Calculated properties

When interstitial O in 4H-SiC in P63mc (4H polytype, charge -2, no free-carrier scattering, averaged over directions) is calculated with PBEsol (partly with r²SCAN force constants) + T-matrix and Boltzmann transport (remark: the same calculation in r2SCAN missed its lab check on dopants that give free carriers; the defect's scattering is probably a little low), the defect density required to reduce the lattice thermal conductivity by 10% at 300 K is 1.2e+19 cm^-3 and the defect density required to reduce the lattice thermal conductivity by 50% at 300 K is 1.8e+20 cm^-3.